First-principles data

chlorine (P21/c, #14)
functional: QSGW
calculated E_gap: 6.32 eV